Computed values

When the reaction MoHCp2* → MoH(Cp)* + (Cp)* on Si-terminated Mo3Si(110) is calculated with r2SCAN+rVV10//rev-vdW-DF2 (remark: this method puts whole depositions too far uphill), the reaction energy E_rxn, non-interacting separate adsorbates is -1.13 eV.

We ran optB88-vdW//rev-vdW-DF2 on *CH3C(CH2)CH3 → *CH3C(CH)CH3 + *H on the Al/Co-terminated CoAl(110) facet (remark: not checked against measurements) and found that its reaction energy E_rxn, non-interacting separate adsorbates is -0.15 eV.

When BH2OC(CH3)(CHC(CH3)(O))* → acac* + BH2* on Co(0001) (acac: acetylacetonate) is calculated with RPBE//rev-vdW-DF2 (remark: not checked against measurements), the reaction energy E_rxn, non-interacting separate adsorbates is 0.19 eV.

When the reaction CH2OH* → HCHO* + H* on Si-terminated Mo5Si3(110) is calculated with optB88-vdW//rev-vdW-DF2 (remark: not checked against measurements), the reaction energy E_rxn, non-interacting separate adsorbates is -1.01 eV.

When CH3NC(CH3)N* → CH3NC(CH2)N* + H* on the Al-terminated RuAl(100) surface is calculated with RPBE//rev-vdW-DF2 (remark: not checked against measurements; the program warned about an electronic state), the reaction energy E_rxn, non-interacting separate adsorbates is 0.09 eV.

We ran optB88-vdW//rev-vdW-DF2 on cyclo[CH(SiCl3)CHCHCHCH](ads) → Cp(ads) + SiCl3(ads) on the mixed Ru/Si-terminated (110) surface of CsCl-structured RuSi (remark: not checked against measurements) and found that its reaction energy E_rxn, non-interacting separate adsorbates is -0.73 eV.

We ran r2SCAN+rVV10//rev-vdW-DF2 on the reaction SiF3I* → SiF3* + I* on Si-terminated NbSi2(10-12) (remark: not checked against measurements) and found that its reaction energy E_rxn, non-interacting separate adsorbates is -1.37 eV.

We ran rev-vdW-DF2 on CH2NC(ads) → CH2(ads) + CN(ads) on mixed-terminated (Co/Si) CoSi(100) (remark: not checked against measurements) and found that its reaction energy E_rxn, non-interacting separate adsorbates is 0.02 eV.

When the surface reaction TiI3* → TiI2* + I* on the Al-terminated γ-TiAl(110) surface is calculated with RPBE//rev-vdW-DF2 (remark: this method puts whole depositions too far uphill; may include the slab's own magnetism), the reaction energy E_rxn, non-interacting separate adsorbates is 0.03 eV.

We ran rev-vdW-DF2//r2SCAN+rVV10 on the reaction BCl3(g) → BCl2* + Cl* (dissociative adsorption) at two neighbouring top atoms (bare Si and bare Si) on otherwise H-passivated Si(111) surface (surface cell area 1.15 nm²) (remark: not checked against measurements) and found that its energy of the product relative to the separated reactants is -2.63 eV.

When the formation of CH2NH* and H* from adsorbed CH3NH on (010)-oriented ScSi with Sc/Si surface termination (Miller indices for c < a < b) is calculated with r2SCAN+rVV10//rev-vdW-DF2 (remark: not checked against measurements), the reaction energy E_rxn, non-interacting separate adsorbates is 0.63 eV.

We ran rev-vdW-DF2//r2SCAN+rVV10 on the reaction [CH3O3S]* + MoO2Cl2 → Cl* + [CH3O3S]MoO2Cl* at a full inhibitor layer of methanesulfonic acid (bound by MeSO3H → CH3SO3* + ½ H2; 5.9 per nm²) on clean molybdenum (110) surface (1.54 nm² surface unit cell) (remark: not checked against measurements; a product has no bond to the surface, and might desorb) and found that its reaction energy before product desorption, relative to the separated reactants is -0.36 eV.

When *TiCl2 → *TiCl + *Cl on the N/Ti-terminated TiN(100) facet is calculated with r2SCAN+rVV10//rev-vdW-DF2 (remark: this method puts whole depositions too far uphill), the reaction energy E_rxn, non-interacting separate adsorbates is 1.35 eV.

When the etch step *ZnF + HCl(g) → *ZnF-Cl + H (on 1 F) (HCl splitting its H-Cl bond) on fluorinated wurtzite ZnO(0001), with 5.6 bridging F per nm² (before the step, one O at the site has bonded Zn neighbors at 1.94, 2.01, 2.04 and 2.05 Å, simulation cell area 1.08 nm²) is calculated with HSE06-D3(BJ)//r2SCAN+rVV10 (remark: not checked against measurements; the polar slab has an unscreened field), the E(product) − E(separated reactants) is -1.20 eV.

We ran r2SCAN+rVV10//rev-vdW-DF2 on SiCl3I* → SiCl3* + I* on the Si-terminated TaSi2(10-12) surface (remark: not checked against measurements; the surface itself rearranges) and found that its reaction energy E_rxn, non-interacting separate adsorbates is -1.44 eV.

We ran optB88-vdW//r2SCAN+rVV10 on the reaction N-H* + MoCl5 → N-MoCl4* + HCl at a full inhibitor layer of butylamine (bound by BuNH2 → C4H11N*; 1.7 per nm²), less one molecule per cell, on amorphous Si3N4 with 4.3 NH2 and 4.3 NH per nm² (1.16 nm² cell) (remark: not checked against measurements; its edge-sharing tetrahedra may be unusually reactive; one patch of a glass that a learned potential made; the separated products may be too high; the slab has a lower form) and found that its reaction energy to the fully separated products, referenced to the separated reactants is -0.94 eV.